first transition state in the aqueous oxidation of the Ge-Ge bond of GeH(GeH3)(OH)-GeH3 (a cluster model of germanium) by peracetic acid, 3 further explicit waters, etchant at 1 mol/L, multistep oxidation; at this point: Ge-O forms and 2 H transfers | ωB97M-V/SMD//B3LYP-D4 | Ge-Ge Wiberg bond order (bond to the leaving group) 0.96 | intrinsic atomic orbital charge on the central Ge 0.56 e | intrinsic atomic orbital charge on the leaving Ge 0.26 e | Ge-O Wiberg bond order (forming bond) 0.22
the second transition state in the aqueous cleavage of the Ge-Ge bond of Ge(OH)3-GeH3 (a cluster model of germanium) by HF2⁻, 3 further explicit waters, etchant at 1 mol/L, associative path; at this point: Ge-Ge breaks | ωB97M-V/SMD//B3LYP-D4 | Ge-Ge Wiberg bond order (bond to the leaving group) 0.12 | intrinsic atomic orbital charge on the central Ge 1.78 e | intrinsic atomic orbital charge on the leaving Ge -0.36 e
second transition state in the aqueous oxidation of the Ge-Ge bond of GeH(GeH3)(OH)-GeH3 (a cluster model of germanium) by H2O2, 3 further explicit waters, etchant at 1 mol/L, multistep oxidation; at this point: Ge-O forms, Ge-Ge breaks and O-O breaks | ωB97M-V/SMD//B3LYP-D4 | Ge-Ge Wiberg bond order (bond to the leaving group) 0.75 | intrinsic atomic orbital charge on the central Ge 0.68 e | intrinsic atomic orbital charge on the leaving Ge 0.26 e
first transition state in the aqueous oxidation of the Ge-Ge bond of GeH2F-GeH3 (a cluster model of germanium) by HO2⁻, 3 further explicit waters, etchant at 1 mol/L, multistep oxidation; at this point: Ge-O forms and 2 H transfers | ωB97M-V/SMD//B3LYP-D4 | Ge-Ge Wiberg bond order (bond to the leaving group) 0.97 | intrinsic atomic orbital charge on the central Ge 0.73 e | intrinsic atomic orbital charge on the leaving Ge 0.26 e | Ge-O Wiberg bond order (forming bond) 0.17
first transition state in the aqueous cleavage of the Ge-Ge bond of Ge(GeH3)(OH)2-GeH3 (a cluster model of germanium) by two HF, 3 further explicit waters, etchant at 1 mol/L, its parts already together, associative path; at this point: Ge-F forms and 2 H transfers | ωB97M-V/SMD//B3LYP-D4 | Ge-Ge Wiberg bond order (bond to the leaving group) 0.94 | intrinsic atomic orbital charge on the central Ge 0.93 e | intrinsic atomic orbital charge on the leaving Ge 0.27 e | Ge-F Wiberg bond order (forming bond) 0.24
intermediate in the aqueous oxidation of the Ge-Ge bond of Ge(GeH3)F2-GeH3 (a cluster model of germanium) by HO2⁻, 3 further explicit waters, etchant at 1 mol/L, multistep oxidation; at this point: adduct | ωB97M-V/SMD//B3LYP-D4 | Ge-Ge Wiberg bond order (bond to the leaving group) 0.94 | intrinsic atomic orbital charge on the central Ge 0.94 e | intrinsic atomic orbital charge on the leaving Ge 0.29 e | Ge-O Wiberg bond order (new bond) 0.68
aqueous GeH3-GeH3, pre-attack state, target bond denoted by the dash | ωB97M-V/SMD//B3LYP-D4 | Ge-Ge Wiberg bond order (bond to the leaving group) 1 | intrinsic atomic orbital charge on the central Ge 0.27 e | intrinsic atomic orbital charge on the leaving Ge 0.27 e | HOMO energy -9.832 eV | LUMO energy (may be a diffuse state) 1.434 eV
the transition state in the aqueous oxidation of the Ge-Ge bond of GeH3-GeH3 (a cluster model of germanium) by H2O2, 3 further explicit waters, etchant at 1 mol/L, one-step oxidation; at this point: 2 Ge-O bonds form, Ge-Ge breaks, O-O breaks and 4 H transfers | ωB97M-V/SMD//B3LYP-D4 (remark: probably too high, as this functional overestimates saddles with a long O-O bond) | Ge-Ge Wiberg bond order (bond to the leaving group) 0.63 | intrinsic atomic orbital charge on the central Ge 0.39 e | intrinsic atomic orbital charge on the leaving Ge 0.40 e | Ge-O Wiberg bond order (forming bond) 0.28
second transition state in the aqueous cleavage of the Ge-Ge bond of Ge(GeH3)2F-GeH3 (a cluster model of germanium) by F⁻, 3 further explicit waters, etchant at 1 mol/L, associative path; at this point: Ge-O forms and Ge-Ge breaks | ωB97M-V/SMD//B3LYP-D4 (remark: the vibrations don't confirm a saddle) | Ge-Ge Wiberg bond order (bond to the leaving group) 0.15 | intrinsic atomic orbital charge on the central Ge 0.93 e | intrinsic atomic orbital charge on the leaving Ge -0.37 e | Ge-O Wiberg bond order (forming bond) 0.09
intermediate in the aqueous oxidation of the Ge-Ge bond of GeH2(OH)-GeH3 (a cluster model of germanium) by peracetic acid, 3 further explicit waters, etchant at 1 mol/L, multistep oxidation; at this point: adduct | ωB97M-V/SMD//B3LYP-D4 | Ge-Ge Wiberg bond order (bond to the leaving group) 0.97 | intrinsic atomic orbital charge on the central Ge 0.65 e | intrinsic atomic orbital charge on the leaving Ge 0.26 e
the second transition state in the aqueous cleavage of the Ge-Ge bond of GeH(OH)2-GeH3 (a cluster model of germanium) by HF, 3 further explicit waters, etchant at 1 mol/L, associative path; at this point: Ge-Ge breaks | ωB97M-V/SMD//B3LYP-D4 | Ge-Ge Wiberg bond order (bond to the leaving group) 0.08 | intrinsic atomic orbital charge on the central Ge 1.54 e | intrinsic atomic orbital charge on the leaving Ge -0.37 e
transition state in the aqueous oxidation of the Ge-Ge bond of Ge(GeH3)(OH)2-GeH3 (a cluster model of germanium) by Cl2, 3 further explicit waters, etchant at 1 mol/L, one-step oxidation; at this point: 2 Ge-Cl bonds form, Ge-Ge breaks and Cl-Cl breaks | ωB97M-V/SMD//B3LYP-D4 | Ge-Ge Wiberg bond order (bond to the leaving group) 0.67 | intrinsic atomic orbital charge on the central Ge 0.95 e | intrinsic atomic orbital charge on the leaving Ge 0.27 e | Ge-Cl Wiberg bond order (forming bond) 0.18